DFT results

Li2BeGe in No. 44 by SevenNet-l3i5 (machine-learned potential) => longitudinal wave speed c_L in a polycrystal 6.060 km/s, S-wave velocity of the polycrystalline material 3.151 km/s, θ_D^el 449.7 K